Compound; Symmetry; Case; experimental value; Functional; Remark; Work function [eV]
Mo; Im-3m; (433) surface, unreconstructed, vicinal to (211); Mo (bcc, Im-3m): work function = 4.3 eV (approximate); DFT-PBEsol; not checked against measurements; 4.02